Computed values

HgZn2SeTe2 in P3m1, (11-20) surface, 4.3 Å film; PET-MAD-S 1.6 (machine-learned potential); E$_{surf}$ 0.20 J m-2
FeSe in P6$_{3}$/mmc, (10$\bar{1}$0) surface plane, film thickness 12.9 Å; GGA-PBEsol; E$_{surf}$ 0.81 J m-2
Sn$_{3}$Bi$_{2}$ in P$\bar{3}$m1, (0001) surface plane, film thickness 21.0 Å; PW91 (remark: doubtful: it includes the strain energy of another functional's geometry); E$_{surf}$ 0.23 J m-2
antifluorite Ir$_{2}$P, (111) surface plane, film thickness 12.9 Å; r²SCAN (remark: doubtful: it includes the strain energy of another functional's geometry); E$_{surf}$ 2.06 J m-2
Li5NCl2 in R-3m, (11-20) surface, 7.2 Å film; r²SCAN+D3(BJ); E$_{surf}$ 0.69 J m-2
Ti$_{2}$CN in R$\bar{3}$m, (11$\bar{2}$0) surface plane, film thickness 7.6 Å; PET-OMAD-S (machine-learned potential); E$_{surf}$ 3.50 J m-2
InAlO$_{3}$ in C2/m, (100) surface plane, film thickness 12.8 Å; LDA (remark: doubtful: it includes the strain energy of another functional's geometry); E$_{surf}$ 0.74 J m-2
Y$_{2}$Sc$_{2}$AlPN$_{4}$ in Imm2, (010) surface plane, film thickness 4.5 Å; GGA-PBEsol; E$_{surf}$ 1.08 J m-2
C14 HfAl$_{2}$, (10$\bar{1}$0) surface plane, film thickness 9.0 Å; r²SCAN; E$_{surf}$ 1.85 J m-2
SnSi$_{2}$C$_{3}$ in Imm2, (100) surface plane, film thickness 4.9 Å; PET-MAD-S 1.6 (machine-learned potential); E$_{surf}$ 2.49 J m-2
Hf$_{2}$ZrCN$_{2}$ in P$\bar{3}$m1, (10$\bar{1}$0) surface plane, film thickness 8.4 Å; r²SCAN+rVV10 (remark: doubtful: it includes the strain energy of another functional's geometry); E$_{surf}$ 3.15 J m-2
WRuO$_{4}$ in Cmmm, (010) surface plane, film thickness 6.8 Å; PET-OMAD-S (machine-learned potential); E$_{surf}$ 1.22 J m-2
AlSb in F$\bar{4}$3m, (110) surface plane, film thickness 8.7 Å; RPBE (remark: doubtful: it includes the strain energy of another functional's geometry); E$_{surf}$ 0.47 J m-2
LiNbO3-type LiTaO$_{3}$, (11$\bar{2}$0) surface plane, film thickness 5.1 Å; LDA (remark: doubtful: it includes the strain energy of another functional's geometry); E$_{surf}$ 1.49 J m-2
TiNiGe in Pnma, (100) surface plane, film thickness 12.4 Å; PET-OMat-S (machine-learned potential); E$_{surf}$ 1.96 J m-2
ZrVP in Pnma, (100) surface plane, film thickness 13.1 Å; GGA-PBEsol; E$_{surf}$ 2.60 J m-2
Ti2NbN3 in C2/m, (100) surface, 12.9 Å film; GGA-PBEsol (remark: doubtful: it includes the strain energy of another functional's geometry); E$_{surf}$ 1.54 J m-2
Al$_{2}$NP in P3m1, (11$\bar{2}$0) surface plane, film thickness 5.2 Å; GGA-PBE (remark: doubtful: it includes the strain energy of another functional's geometry); E$_{surf}$ 0.66 J m-2
Ag$_{2}$CuIn in P3m1, (11$\bar{2}$0) surface plane, film thickness 6.0 Å; GGA-PBE (remark: doubtful: it includes the strain energy of another functional's geometry); E$_{surf}$ 0.54 J m-2
Pt2Mo-type VNi2 in Immm, (010) surface, 8.8 Å film; PW91 (remark: doubtful: it includes the strain energy of another functional's geometry); E$_{surf}$ 3.07 J m-2
TaNi3 in Pmmn, (001) surface, 13.5 Å film; EAM (force field); E$_{surf}$ 2.72 J m-2
Ga$_{2}$NP in Pmn2$_{1}$, (100) surface plane, film thickness 7.0 Å; PW91 (remark: doubtful: it includes the strain energy of another functional's geometry); E$_{surf}$ 0.61 J m-2
Fe6Co5Ni in Cmmm, (010) surface, 11.9 Å film; GGA-PBEsol; E$_{surf}$ 2.64 J m-2
Ni$_{2}$AuBi in Fm$\bar{3}$m, (110) surface plane, film thickness 4.4 Å; PET-MAD-S 1.6 (machine-learned potential); E$_{surf}$ 0.63 J m-2